Calculated properties

VTiCN [#129]
functional: DFT (r2SCAN)
ρ: 5.60 g cm⁻³
E_hull (compound itself excluded from the hull): 46 meV atom⁻¹
atomization energy per atom: 6.67 eV atom⁻¹
N(EF): 0.49 per eV per atom

yttrium bismuth oxide (YBi3O6) [#160]
functional: HSE06+D3
enthalpy of formation: -1.73 eV atom⁻¹

Ti5SiSb3 [P63/mcm]
functional: DFT (r2SCAN)
ρ: 6.61 g cm⁻³
E_hull (compound itself excluded from the hull): 13 meV atom⁻¹
atomization energy per atom: 4.62 eV atom⁻¹
N(EF): 0.50 per eV per atom

calcium vanadium oxide (Ca5V3O13) [#174]
functional: hybrid DFT (HSE06)
calculated smallest valence-to-conduction band separation at the same k-point: 4.03 eV